First-principles data

In2Al2P3As (space group P-4m2), -1.5% uniaxial strain along [110]
functional: DFT-HSE06
avg. transverse strain ε_T: 0.520 %

monoclinic Mg5ZnO6 (space group P2/m)
functional: DFT-r2SCAN
lattice parameter along the a axis: 5.153 angstrom
cell parameter along the b axis: 2.978 angstrom
lattice parameter c: 7.289 angstrom
crystal density: 4.199 g/cm3
mean distance to the closest neighbouring atom: 2.095 angstrom
lattice parameter β (conventional cell): 90.02 degrees

trigonal Al4AsSb3 (space group P3m1)
functional: PET-OMat-S (machine-learned potential)
V/N: 28.5 Å³/atom

rhombohedral Au3In2Sn (space group R32)
functional: PET-OMat-S (machine-learned potential)
V/N: 23.2 Å³/atom

monoclinic Ga2AlP2As (space group Cm)
functional: DFT-r2SCAN
V/N: 21.1 Å³/atom

Ir5Ni (space group P4/mmm)
functional: DFT (LDA)
electronic density of states near the Fermi level (within about 0.4 eV): 1.121 states/eV per atom

cubic Cs2AgRhF6 (space group Fm-3m)
functional: rev-vdW-DF2
formation enthalpy: -2.10 eV atom⁻¹

orthorhombic CdZn4Te5 (space group Imm2)
functional: PET-OMAD-S (machine-learned potential)
bulk modulus B_0: 46 GPa

monoclinic Ir3Ni2 (space group C2/m)
functional: HISS
V/N: 12.5 Å³/atom

orthorhombic PbZnS2 (space group Pmn2_1), 1 GPa
functional: LC-ωPBE
theoretical min. direct gap: 6.389 eV

rhombohedral In2Ga3AsP4 (space group R3m)
functional: DFT-PBEsol
lowest zone-centre optic mode frequency (negative when imaginary): 37.45 1/cm
average κ_L at room temperature: 19.40 W m-1 K-1
lattice thermal conductivity κ_⊥ (normal to c) at room temperature: 22.54 W m-1 K-1
average κ_L at room temperature (isotopically pure): 19.77 W m-1 K-1

rhombohedral Pb2GeSi7 (space group R3m)
functional: DFT-PBEsol
remark: doubtful; metallic, and in good metals electrons carry most of the heat; the lattice part leaves out scattering by electrons, so may be too high
c-axis phonon thermal conductivity κ_ph at room temperature: 6.266 W m-1 K-1

BaHfP2 (space group C2/m)
functional: optPBE-vdW
V/N: 24.8 Å³/atom

tetragonal Nb3Sc2Zn (space group P4/mmm)
functional: r2SCAN+SOC
V/N: 18.8 Å³/atom

tetragonal Hf3Fe2Ni (space group P4/mmm), uniaxial [100] strain of +3%, laterally clamped
functional: DFT-r2SCAN
electronic density of states near the Fermi level (within about 0.2 eV): 0.805 states/eV per atom
applied uniaxial stress (σ > 0 for tension): 8.434 GPa

hexagonal NaBrF2 (space group P6_3/mmc)
functional: DFT-HSE06
theoretical bandgap: 3.18 eV